Calculated properties

| formula | system | theory | remark | atoms-in-molecules (AIM) charge on the S undergoing attack [e] | Bader charge of the leaving sulfur [e] | q_Bader(O of the molecule) [e] | atoms-in-molecules (AIM) net charge of the transferred hydrogen [e] |
|---|---|---|---|---|---|---|---|
| GeS2 in non-crystalline form | reaction S-S + CH3OH → S-OCH3 + H-S of one molecule with one S-S bond, at one 2.06 Å bond picked for a low product, with the attacked S bonded to 1 S and 1 Ge, and the leaving S to 1 S and 1 Ge at an angle of 95° to the bond, at the transition state | r2SCAN+rVV10 | a learned potential made the glass; the highest of 2 saddles | -0.12 | -0.10 | -1.06 | 0.23 |